Calculated properties

YNbO4 in P2/c, No. 13, (001) facet, thickness t = 5.3 Å
functional: DFT-PBE
CBM depth below vacuum: 2.9 eV

HfZrO4 in Pmmn, No. 59, (100) facet, thickness t = 5.4 Å
functional: DFT-PBEsol
CBM depth below vacuum: 2.1 eV

CdHgSeTe in P3m1, No. 156, (11-20) facet, thickness t = 11.4 Å
functional: PBE+D3
CBM depth below vacuum: 4.4 eV

Sb4SeTe5 in C2/m, No. 12, free-standing 2D crystal, 2L
functional: HSEsol
CBM depth below vacuum: 4.4 eV

AlPO4 in P2_1, No. 4, (001) facet, thickness t = 9.0 Å
functional: vdW-DF-cx
CBM depth below vacuum: 4.2 eV

MgZnCl4 in P2/m, No. 10, free-standing 2D crystal, 2L
functional: PBE+D3(BJ)
CBM depth below vacuum: 3.4 eV

Cd2ZnSTe2 in Imm2, (010) surface, 8.6 Å film
functional: DFT (LDA)
CBM depth below vacuum: 4.4 eV

hexagonal GaP, (10-10) facet, thickness t = 13.2 Å
functional: DFT (LDA)
CBM depth below vacuum: 4.2 eV
expt.: GaP (zincblende, F-43m): electron affinity = 3.8 eV (298 K)

InGaPSb in R3m, No. 160, (11-20) facet, thickness t = 6.3 Å
functional: PW91
CBM depth below vacuum: 4.7 eV

α-V2O5 in Pmmn, No. 59, (010) facet, thickness t = 17.5 Å
functional: DFT-PBEsol
CBM depth below vacuum: 5.6 eV
expt.: V2O5 (Pmmn): electron affinity = 6.46 eV

hexagonal GaTe in P6_3/mmc, No. 194, free-standing 2D crystal, 2L
functional: PBE+D3(BJ)
CBM depth below vacuum: 4.1 eV

InGaS2 in R3m, sheet, 2 layers
functional: PBE+D3
remark: doubtful
CBM depth below vacuum: 4.3 eV